* rhombohedral Pt₄Li₃Ge (R3̄m, #166), spin-orbit: if heavy: the bands' velocities (r2SCAN, with PBEsol's spin-orbit correction) plasma energy in r2SCAN, with any correction for spin-orbit coupling 5.17 eV
* tetragonal YSbSe (P4/nmm, #129), spin-orbit: if heavy: the bands' velocities (r2SCAN, with PBEsol's spin-orbit correction) plasma energy in r2SCAN, with any correction for spin-orbit coupling 4.43 eV
* Ca2Th2N3 (R-3m), spin-orbit: if heavy: the bands' velocities (r2SCAN, with PBEsol's spin-orbit correction) plasma energy in r2SCAN, with any correction for spin-orbit coupling 3.44 eV
* titanium tin carbide MAX phase, spin-orbit: if heavy: the bands' velocities (r2SCAN, with PBEsol's spin-orbit correction) plasma energy in r2SCAN, with any correction for spin-orbit coupling 4.59 eV
* Mg2HfN2 (R-3m), spin-orbit: if heavy: the bands' velocities (r2SCAN, with PBEsol's spin-orbit correction) plasma energy in r2SCAN, with any correction for spin-orbit coupling 3.36 eV
* Ta2GeSi3 (P4mm), spin-orbit: if heavy: the bands' velocities (r2SCAN, with PBEsol's spin-orbit correction) plasma energy in r2SCAN, with any correction for spin-orbit coupling 5.59 eV
* tetragonal Hf₂CN (P4/mmm, #123), spin-orbit: if heavy: the bands' velocities (r2SCAN, with PBEsol's spin-orbit correction) plasma energy in r2SCAN, with any correction for spin-orbit coupling 6.57 eV
* tetragonal Tc₂Re₃Mo₃Zr₄ (P4/mmm, #123): the bands' velocities (r2SCAN, with PBEsol's spin-orbit correction) plasma energy in r2SCAN, with any correction for spin-orbit coupling 4.69 eV
* Ir2B (P63/mmc): the bands' velocities (r2SCAN, with PBEsol's spin-orbit correction) plasma energy in r2SCAN, with any correction for spin-orbit coupling 7.16 eV
* Ti5Sn3O (P63/mcm), spin-orbit: if heavy: the bands' velocities (r2SCAN, with PBEsol's spin-orbit correction) plasma energy in r2SCAN, with any correction for spin-orbit coupling 2.33 eV
* tetragonal ThBiTe (P4/nmm, #129), spin-orbit: if heavy: the bands' velocities (r2SCAN, with PBEsol's spin-orbit correction) plasma energy in r2SCAN, with any correction for spin-orbit coupling 3.78 eV
* rhombohedral HfSc₂B₆ (R3̄m, #166), spin-orbit: if heavy: the bands' velocities (r2SCAN, with PBEsol's spin-orbit correction) plasma energy in r2SCAN, with any correction for spin-orbit coupling 5.68 eV
* tetragonal WZr₂N₂ (P4/nmm, #129), spin-orbit: if heavy: the bands' velocities (r2SCAN, with PBEsol's spin-orbit correction) plasma energy in r2SCAN, with any correction for spin-orbit coupling 5.32 eV